DFT results

We ran HSEsol on AgLi7O4 (space group Cm) and found that its calculated smallest direct gap is 3.673 eV. When Ba4AlFeNb2O12 (space group Amm2) is calculated with vdW-DF-cx, the largest spin moment on one atom is 3.898 μB. When ordered In$_{0.25}$Ga$_{0.625}$Al$_{0.125}$N (space group P3m1) is calculated with PET-MAD-S 1.6 (machine-learned potential), the volume is 12 Å³/atom. We ran r²SCAN on PbFe$_{2}$SnO$_{6}$ (space group P4/mmm) and found that its spin polarisation near the Fermi level is 32.75 % and its largest spin moment on one atom is 3.385 μB.